Q: What does HSE06 hybrid DFT give for Nb24Te7Br (Pmmm, #47) (middle pair)?
A: The DOS within ~0.4 eV of EF is 0.456 states/eV per atom.